Calculated properties

Pr2Zr2O5S2 [I4/mmm], -3% biaxial strain in the (001) plane; DFT (PBEsol); highest spin moment of any atom: 1.888 μ_B; ΔE vs. the undeformed cell: 19.72 meV/atom; direction-averaged in-plane stress σ_ip (positive for tension): -6.128 GPa
cubic perovskite TlNiF₃ [Pm3̄m, #221], +2% biaxial strain in the (110) plane; HSE06 hybrid DFT; highest spin moment of any atom: 1.804 μ_B; ΔE vs. the undeformed cell: 4.659 meV/atom; direction-averaged in-plane stress σ_ip (positive for tension): 2.602 GPa
MnNiTe [R3m]; DFT (PBEsol); highest spin moment of any atom: 3.838 μ_B
Hf2 O8 Ta1 Ti1 [C222, #21]; HSE06 hybrid DFT (remark: not the ground state); highest spin moment of any atom: 0.763 μ_B